Q: What does PBEsol on HSE06 geometries give for the Ga_Sn-V_O complex in rutile SnO₂ in P4₂/mnm (charge +2, spin 1/2, about Cs symmetry, nucleus: Sn with 6 O at 2.04 to 2.08 Å, 4.7 Å from the atom with the most spin) (remark: the isotropic part lacks core polarization)?
A: The ¹¹⁹Sn isotropic hyperfine parameter is 23.3 MHz and the A_dip(¹¹⁹Sn) (A∥ = A_iso + 2A_dip) is 0.32 MHz.

Q: What does LAK on r2SCAN geometries give for rhombohedral (R3m) InGaZnO₄ in which 6.25% of the Zn is replaced by La ([La] = 7.7×10²⁰ cm⁻³) (crystalline, Ga and Zn in distinct layers, ordered neutral dopants, lattice constants fixed at pristine r2SCAN values, SOC neglected) (remark: not checked against measurements)?
A: The Fermi energy measured from the bottom of the conduction band for rigid filling of the undoped host bands with as many electrons is 0.971 eV and the rigid-band DOS at EF of the host at the same n-type carrier concentration is 1.5e+21 per eV per cm³.

Q: What does harmonic transition-state theory on optB88-vdW//rev-vdW-DF2 give for the reaction CH3CH2I* → CH3CHI* + H* on Mo(110) precovered with 10.7 O per nm² (1.12 nm² cell) (remark: the same calculation in rev-vdW-DF2 missed its lab check on clean surfaces' barriers; the layer has a lower arrangement that the search missed; the layer rearranges into a higher form than its reference, and a lower one may exist; further bonds break past the saddle)?
A: The log10(k1/s⁻¹), forward step, T = 200 °C is 0.0, the log10(k1/s⁻¹), forward step, T = 300 °C is 2.1 and the log10(k1/s⁻¹), forward step, T = 400 °C is 3.7.

Task: estimate the r2SCAN+rVV10 result for strontium- and hafnium-codoped wurtzite AlN, with 12.5% and 12.5% of cation sites occupied, respectively (0 GPa, one Al₃₆Sr₆Hf₆N₄₈ quasirandom supercell, spatially uniform +P to −P switching through P6_3/mmc) (remark: not checked against measurements).
Answer: energy barrier to polarisation reversal, ΔEb 237.5 meV per formula unit, energy of the switched state relative to the initial state, with the dopant sites unchanged -15.2 meV per formula unit and Psp (half the switching charge along c) 118.2 μC cm⁻²

Q: What does r2SCAN give for boundary diffusion of interstitial N along the [001]-axis Σ5 (310) symmetric tilt grain boundary in CsCl-type NiAl (remark: not checked against measurements)?
A: The energy change on moving the defect from bulk NiAl to the boundary (negative if energetically favourable) is -1.37 eV.

Task: estimate the rev-vdW-DF2 result for the band of the O-H stretch of weakly hydrogen-bonded OH bonded to Si (one mode per cell) at the reacting site before the step O-MoCl4* + H2S → O-MoCl3(SH)* + HCl (earlier: MoCl5 binds at O-H and loses Cl as HCl) on α-cristobalite SiO₂(101) slab bearing 4.9 single silanols (≡Si-OH) per square nanometer of surface (cell area 1.6 nm²).
Answer: average length of the bonds undergoing the stretching vibration 0.981 Å

Q: What does harmonic transition-state theory on r2SCAN+rVV10//rev-vdW-DF2 give for loss of one H from SiH₃OC(CF₃)(CHC(CF₃)(O))* to form SiH₂OC(CF₃)(CHC(CF₃)(O))* and H* on rhodium (100) (remark: the same calculation in rev-vdW-DF2 missed its lab check on barriers; it probably has a faster way to split; the saddle is mainly another motion than the bond's breaking)?
A: The log10(k1/s⁻¹), forward step, T = 200 °C is 12.3, the log10(k1/s⁻¹), forward step, T = 300 °C is 12.4, the log10(k1/s⁻¹), forward step, T = 400 °C is 12.5, the log10 of the reverse rate coefficient in s⁻¹ per surface site at 300 °C, for unit coverages of the reacting species is 0.5 and the log10 of the reaction probability per gas-surface collision at 300 °C is 0.0.

Task: estimate the rev-vdW-DF2 result for ZrBr adsorbed on Si-terminated ZrSi₂(021) (axes c < a < b).
Answer: shortest Zr-Si distance (adsorbate Zr, surface Si) 2.64 Å, shortest Zr(adsorbate)–Zr(surface) bond length 3.11 Å and intra-adsorbate Zr–Br bond length 2.51 Å

Q: What does PBEsol ΔSCF on r2SCAN geometries give for the Ga_Zr-Y_Zr complex in baddeleyite (ZrO₂) (charge -2, atom: Y with 7 O at 2.17 to 2.41 Å, part of the defect) (remark: such values missed their lab check, which had only other elements)?
A: The Y 3d core-level shift with respect to Y_Zr in the -1 charge state is 0.03 eV.

Q: What does ωB97M-V//ωB97X-D3(BJ) give for the gas-phase protolysis Ta((CH3)3CN)(N(CH3)2)3 + HCOOH → Ta((CH3)3CN)(N(CH3)2)2(HCOO) + HN(CH3)2 (remark: this method missed its lab check on transition metals' reaction enthalpies)?
A: The H(products) − H(reactants) at 298 K is -83.8 kJ mol⁻¹, the ΔG of reaction at 100 °C and 1 bar is -83.0 kJ mol⁻¹, the ΔG of reaction at 200 °C and 1 bar is -83.1 kJ mol⁻¹, the ΔG of reaction at 300 °C and 1 bar is -83.2 kJ mol⁻¹ and the ΔG of reaction at 400 °C and 1 bar is -83.3 kJ mol⁻¹.

Q: What does r2SCAN with HSE06 band edges give for the point defect Ru_Al in MgAl₂O₄ spinel in Fd-3m (dopant-favourable growth limit, (Δμ_Ru, Δμ_Al) = (0, -5.72) eV with respect to the elements) (remark: not checked against measurements)?
A: The E_f(q = +2, EF = E_VBM) is -3.81 eV, the E_f(q = +1, EF = E_VBM) is -2.23 eV, the E_f(q = 0, EF = E_VBM) is 0.79 eV, the E_f(q = -1, EF = E_VBM) is 5.31 eV, the E_f(q = -2, EF = E_VBM) is 12.72 eV and the midgap formation energy is 0.79 eV.

Q: What does a mean-field microkinetic model on RPBE//rev-vdW-DF2 (worse than guessing on published processes) give for thermal ALD, film: HfN, starting surface: HfN(100), mixed Hf/N termination, pulse sequence: HfBr₄, N₂H₄ (doses: 10 Pa for 2 s then 100 Pa for 10 s, with 5 s purges) (remark: this model missed its lab check; the model lacks some of a nitride's states, so a lack of growth may be false; saturation is unsure, as dense layers rebuild the surface; no growth of HfN; that may be false, as this functional puts deposition too far uphill)?
A: The net growth per cycle (GPC) of Hf at 100 °C is 0.00 atoms/nm², the net growth per cycle (GPC) of N at 100 °C is 0.00 atoms/nm², the net growth per cycle (GPC) of Hf at 200 °C is 0.00 atoms/nm², the net growth per cycle (GPC) of N at 200 °C is 0.00 atoms/nm², the net growth per cycle (GPC) of Hf at 300 °C is 0.017 atoms/nm² and the net growth per cycle (GPC) of N at 300 °C is 0.023 atoms/nm².

Q: What does LAK on r2SCAN geometries give for an O atom (bonded to 3 Ga; 2.66 Å from the defect) at an O vacancy holding one H (charge -1; as H on metal; the missing O was bonded to 1 In and 2 Ga; nearest metals Ga at 1.6 Å, Ga at 2.0 Å, In at 2.2 Å, Ga at 3.3 Å and Ga at 3.3 Å) in In-Ga-O in the amorphous phase (In:Ga at. ratio 1:5) (remark: such values missed their lab check; a learned potential made the glass; metals trap two of the electrons, and in HSE06 such forms are almost never as stable as charge +1)?
A: The ¹⁷O quadrupole coupling C_Q (eQV_zz/h) is 4.46 MHz.

Task: estimate the transition-state theory with Eckart tunneling on PBE0-D3(BJ)//ωB97X-D3(BJ) result for the bimolecular oxidative-addition reaction between IrH(PF₃)₃(g) and CH₄(g) producing IrH₂(CH₃)(PF₃)₃(g) (remark: the same calculation in ωB97M-V missed its lab check on rates; may be far slower at low pressure).
Answer: log10 k at 100 °C (high-pressure limit, k in cm³ molecule⁻¹ s⁻¹) -20.0, log10 k at 200 °C (high-pressure limit, k in cm³ molecule⁻¹ s⁻¹) -18.6, log10 k at 300 °C (high-pressure limit, k in cm³ molecule⁻¹ s⁻¹) -17.7 and log10 k at 400 °C (high-pressure limit, k in cm³ molecule⁻¹ s⁻¹) -17.0

Q: What does ωB97X-D3(BJ) give for gaseous RhH(CH3O)Cl(PF3)?
A: The electric dipole moment is 3.12 D.

Task: estimate the HSE06 result for near-interfacial C-site Si in the SiO₂/4H-SiC(11-20) system (4-fold Si-coordinated site in 4H-SiC, 0.5 Å away from interface 1) (remark: one site in one model).
Answer: total spin magnetic moment (q = +2) 0.00 μB, length of the shortest bond formed by the Si atom, with O, charge state +2 1.804 Å and partial charge of the silicon atom from intrinsic atomic orbitals, charge state +2 0.13 e

Q: What does CCSD(T)//ωB97X-D3(BJ) give for the exchange reaction NbH₂F₃(g) + AlH₃(g) → NbH₃F₂(g) + AlH₂F(g) (remark: not checked against measurements)?
A: The H(products) − H(reactants) at 298 K is -74.1 kJ mol⁻¹.

Task: estimate the HSE06 (partly with r2SCAN force constants) + T-matrix and Boltzmann transport result for Pb on Si's site in β-Si3N4 in P63/m (neutral, averaged over directions) (remark: the same calculation in r2SCAN missed its lab check; this method makes the pure crystal's conductivity far too high).
Answer: κph (T = 300 K, n_def = 1 × 10¹⁷ cm⁻³) 202 W/m·K, lattice thermal conductivity (LTC) with 1 × 10^18 defects/cm^3 at room temperature 188 W/m·K, lattice thermal conductivity (LTC) with 1 × 10^19 defects/cm^3 at room temperature 135 W/m·K and phonon thermal conductivity at room temperature and a defect density of 1 × 10²⁰ cm⁻³ 53.9 W/m·K

Q: What does LDA give for SrHfO₃ perovskite with 2 Gd on Sr sites and 1 strontium vacancy per 8 f.u. (most stable configuration found, fully relaxed, Pm symmetry, pseudocubic a ≤ b ≤ c, clamped single-domain values at 0 K) (remark: not checked against measurements)?
A: The εr along a between E = −1 and +1 MV/cm is 25.4, the field-induced polarization along a at 1 MV/cm (stiffer sense) is 2.15 μC cm⁻², the capacitive energy density at an a-axis electric field of 1 MV/cm with the stiffer polarity is 1.07 J/cm³, the field-induced polarization along a at 1 MV/cm (softer sense) is 2.17 μC cm⁻² and the Wst (1 MV/cm, E ∥ a, softer sense) is 1.09 J/cm³.

Task: estimate the ωB97M-V/C-PCM//B3LYP-D4 result for the Si–C cleavage reaction Si(OSiH₃)(OH)₂–CH₃ + H2O in aqueous solution (ethylenediamine-assisted, cluster model of low-k OSG) (3 additional explicit H₂O, etchant at 1 mol L⁻¹, associative reaction path) (remark: this method missed its lab check).
Answer: Gibbs free energy barrier at 25 °C (largest rise from the reactants or any preceding minimum) 148.0 kJ mol⁻¹ and log10 of the Eyring rate constant per bond (s⁻¹) at 25 °C and 1 M etchant -13.1

Q: What does RPBE//rev-vdW-DF2 give for H₂ adsorbed on the Si-terminated (111) face of C54-type TiSi₂ after preadsorption of 10.3 Cl atoms per nm² (surface cell area 1.36 nm²) (remark: the same calculation in rev-vdW-DF2 missed its lab check on clean surfaces; the surface itself rearranges; the layer rearranges into a lower form than its reference; an adsorbed state may be short-lived; the layer has a lower arrangement that the search missed; may include a further rebuilding of the surface)?
A: The adsorbate binding energy (negative = attractive) is 0.03 eV and the change in adsorbate binding energy from the clean surface (positive = weakened, negative = strengthened) is 0.02 eV.

Task: estimate the TASK result for N on O's site with added H near the interface of amorphous Al2O3 on amorphous InGaZnO4 (0.2 Å into the amorphous InGaZnO4 from interface 1) (remark: one site in one model; a metastable level in HSE06; the passivant doesn't stay bonded at the defect; includes a wider rearrangement of the stack; the same calculation in HSE06 missed its lab check).
Answer: defect level (+2/+1) above EV of a-InGaZnO₄ 1.02 eV

Q: What does rev-vdW-DF2 give for an ordered monolayer of the alkene C20H40 (Si-H* + R-CH=CH2 → Si-CH2CH2R*, R = octadecyl) on H-capped Si(110) (every first-layer Si bearing a single H) (remark: not checked against measurements; a small difference, which magnifies errors)?
A: The ΔE per added molecule (3.19 → 4.79 molecules/nm², ΔE < 0 favorable) is -2.8 eV.

Task: estimate the HSE06 result for the V_O-V_O complex in InGaZnO₄ in P2/m (Ga and Zn ordered in rows, charge +1, spin 1/2, on the O site with 3 In and 1 Zn at a mean 2.12 Å and the O site with 3 In and 1 Zn at a mean 2.12 Å, about C2h symmetry, nucleus: O with 1 Ga at 1.94 Å and 3 In at 2.19 to 2.24 Å, 2.19 Å from the atom with the most spin, mean of 4 alike) (remark: this charge is never the stable one).
Answer: isotropic hyperfine parameter a for ¹⁷O -20.7 MHz, ¹⁷O dipolar hyperfine coupling T (A∥ = a_iso + 2T) -2.54 MHz, CQ(¹⁷O) -1.54 MHz, EFG asymmetry (Vxx − Vyy)/Vzz 0.36, net unpaired spin inside the atomic Voronoi polyhedron 0.020 electrons and Ns↑ − Ns↓ in the atom's PAW sphere 0.003 electrons